PBEsol on HSE06 geometries run on AlN, nickel substitutional on aluminum, charge +1, spin 1, about C3v symmetry, nucleus: Al with 4 N at 1.87 to 1.94 Å, 3.13 Å from the atom with the most spin, mean of 3 alike (remark: may be spin-contaminated) finished: ²⁷Al quadrupolar coupling constant = 4.69 MHz, ∫(ρ↑ − ρ↓) dV over the atom's Voronoi cell = 0.004 electrons